Calculated properties

Task: estimate the DFT (r2SCAN) result for ordered CaTa0.5Nb0.5O2F (Pma2).
Answer: bulk modulus 137 GPa

Task: estimate the DFT (r2SCAN) result for NbMoN (P4/nmm).
Answer: density 9.05 g/cm³, energy above competing phases -6 meV/atom, cohesive energy 6.51 eV/atom and states at Fermi level 0.27 per eV per atom

Task: estimate the r2SCAN+rVV10 result for CsRbMgCd2Te4 (P212121).
Answer: bulk modulus 15 GPa

Q: What does optB86b-vdW give for laitakarite (Bi4Se2S)?
A: The computed band gap is 0.0 eV.

Task: estimate the hybrid DFT (HSE06) result for LaYO3 (R-3).
Answer: computed band gap 5.5 eV

Q: What does r2SCAN+rVV10 give for In8(BH4)I7 (F-43m)?
A: The magnetic moment is 0.0 μB per atom.

Task: estimate the r2SCAN, with independent particles result for C40 NbSi2 (P6222) (gap: HSE06, wavelength: 365, period: 100, width: 30, height: 200).
Answer: film's refractive index n at 365 nm 3.96 and film's extinction coefficient k at 365 nm 2.60

Q: What does Meep, on r2SCAN give for CrSi2-type niobium digermanide?
A: The wire-grid extinction ratio at 365 nm is 41.1 dB and the wire-grid transmittance at 365 nm is 63 %.